Computed values

H interstitial in low-density amorphous InGaZnO4 (5.53 g/cm³), -1 charge, hydroxyl H on an O linked to In at 2.18, 2.40, 2.40 Å, next O at 1.82 Å from H
functional: DFT (r2SCAN)
remark: a learned potential made the glass; this method's wavenumbers just missed their lab check
harmonic O–H bond-stretching wavenumber: 3276 cm^-1
oxygen–hydrogen bond length: 0.989 Å
Bader charge of H: 0.61 e